VNiB₃ in Pmma / r²SCAN / ρ_calc 6.03 g/cm3 / decomposition energy ΔEd (compound minus competing phases) -1 meV per atom / cohesion energy 6.15 eV atom⁻¹ / density of states at the Fermi energy 0.36 per eV per atom
Si₃C₄ in P4₂/mnm / HSE / net spin moment 0.00 μB/atom
Ca₂Al₂Ge₂Te in P6₃/mmc / r²SCAN / ρ_calc 3.95 g/cm3 / decomposition energy ΔEd (compound minus competing phases) 30 meV per atom / cohesion energy 3.92 eV atom⁻¹
(213)-oriented ZrRh₂Bi surface in I4/mmm / GGA-PBEsol / workfunction 4.22 eV
Si₃C₃H₄ in C222₁ / DD-r2SCANH / calculated bandgap 4.87 eV
Cu2O in Cccm / r2SCAN+U+rVV10 / ρ_calc 6.05 g/cm3 [lab value: Cu2O (cubic, Pn-3m): density 6 g/cm³ (298 K)]
LGSe in P2₁2₁2₁ / r2SCAN+rVV10 / formation energy -0.99 eV atom⁻¹
ordered Ga₀.₇₅Al₀.₂₅N in Cmcm / HSE / V/N 11.6 Å^3/atom